Simulation summary

CuFe7 in Fm-3m
functional: DFT-PBEsol
remark: doubtful
density of states within about 0.2 eV of the Fermi energy: 1.103 states/eV per atom
spin polarization near the Fermi level: 15.80 %
VRH shear modulus G: 123.2 GPa
E_VRH: 309.7 GPa
C11: 298.9 GPa
C12: 169.5 GPa

ZnIn2SnSb4 in Fmm2
functional: DFT-HSE06
calculated VBM–CBM gap: 0.35 eV

CO3Pb in Pmmn
functional: rev-vdW-DF2
energy at which optical absorption first reaches 10 per micrometre: 3.905 eV
reflectance R at λ = 589 nm: 15.72 %
refractive index at a wavelength of 589 nm: 2.314
absorption index k at 589 nm: 0.000
refractive index at a wavelength of 193 nm: 2.384
absorption index k at 193 nm: 1.656
measured: CO3Pb (aragonite type, Pnma): refractive index 1.98 (average over the principal directions)

GeMnRhZr in F-43m, at the lattice parameters of TiMnRhGe
functional: MS2
calculated lowest direct bandgap: 1.015 eV

Pd7Rh2 in Fmmm
functional: AM05
remark: doubtful
net magnetic moment μ: 0.31 μB/atom

AgCl6CoCs2 in P-3m1, at the lattice parameters of Rb2AgCoCl6
functional: DFT-PBEsol
B0: 14 GPa

TaNbO5 in Pmc21
functional: TPSS
calculated lowest direct bandgap: 2.821 eV

As3Fe2Ti2Zr2 in Ima2
functional: r²SCAN+rVV10
calculated VBM–CBM gap: 0.00 eV

ClH3Pb in Cmc21
functional: PET-OMat-S+D3(BJ) (machine-learned potential)
formation energy from the elements: 0.03 eV atom⁻¹

Ca4NbO9Ta in P3c1
functional: DFT-r2SCAN
calculated VBM–CBM gap: 4.49 eV

N4Rb2TiW in I-4
functional: PBEsol0+SOC
min. optical phonon freq. at Γ (imag. as negative): 52.18 cm-1

Ga5In2P6Sb in R3m, under biaxial strain of +0.75% in the (0001) plane
functional: DFT-r2SCAN
strain energy: 1.201 meV/atom
half-trace of the in-plane stress tensor (compression negative): 1.196 GPa